Computed values

At the MACE-MPA-0 (machine-learned potential) level, NiCo$_2$ in P$\bar{3}$m1 shows a bulk modulus of 204 GPa.
In the lab, InCuSe2 (chalcopyrite, I-42d) shows a bulk modulus of 48 GPa. At the GGA-PBEsol level, InCuSe$_2$ in Ima2 (Ima2 order) shows a bulk modulus of 61 GPa.
According to PET-OMAD-S (machine-learned potential), HgMg2S2Te in P3m1 has a bulk modulus of 47 GPa.
At the GGA-PBEsol level, Cu$_2$LaNaI$_6$ in R$\bar{3}$ shows a bulk modulus of 16 GPa.
According to PET-OMAD-S (machine-learned potential), Nb$_7$Ta$_2$ in C2/m has a bulk modulus of 153 GPa.
At the HSE level, Bi$_2$TiSb in Cmc2$_1$ shows a bulk modulus of 70 GPa.
At the GGA-PBEsol level, Sc4Po3Te in Pm-3m shows a bulk modulus of 63 GPa.
According to GGA-PBEsol, YZrTaO6 in P-31c has a bulk modulus of 158 GPa.
According to MACE-MPA-0 (machine-learned potential), Sc$_3$AsOS$_2$ in C2/m has a bulk modulus of 59 GPa.
At the GGA-PBEsol level, Zn$_3$LaO$_4$ in Pm$\bar{3}$n shows a bulk modulus of 141 GPa.
At the MACE-MPA-0 (machine-learned potential) level, NiIr7 in I4/mmm (on the lattice of NiCu7) shows a bulk modulus of 888 GPa.
According to GGA-PBEsol, MoGe$_2$ in P6$_2$22 has a bulk modulus of 179 GPa.
At the r²SCAN level, GaIn$_3$N$_3$Sb in Amm2 shows a bulk modulus of 90 GPa.
According to MACE-MPA-0 (machine-learned potential), Ca5Cd4Sn in P4/mmm has a bulk modulus of 29 GPa.
At the r²SCAN level, CrB3 in R-3m (on the lattice of MoB3) shows a bulk modulus of 140 GPa.
According to PET-OMAD-S (machine-learned potential), HfLi$_4$S$_4$ in I$\bar{4}$2m has a bulk modulus of 26 GPa.
At the r²SCAN level, InScCu$_2$O$_4$ in R$\bar{3}$m shows a bulk modulus of 145 GPa.
At the PET-MAD-S 1.6 (machine-learned potential) level, BaSrSc2F10 in C2 shows a bulk modulus of 56 GPa.
According to GGA-PBEsol, Hg$_3$Ir$_2$Sc$_3$ in P$\bar{6}$2m (on the lattice of Sc3Ir2Ag3) has a bulk modulus of 150 GPa.
According to HSE, ordered Cd$_{0.5}$Zn$_{0.5}$S$_{0.25}$Te$_{0.75}$ in R3m has a bulk modulus of 45 GPa.
At the r²SCAN level, Y6Al2O in Fm-3m shows a bulk modulus of 66 GPa.
According to PET-OMat-S (machine-learned potential), HfZr6In in Cmmm (Cmmm order) has a bulk modulus of 84 GPa.
According to GGA-PBEsol, InSc$_4$SeS$_2$ in P2/m has a bulk modulus of 89 GPa.
At the r²SCAN level, CdH$_2$F$_4$ in Fddd shows a bulk modulus of 75 GPa.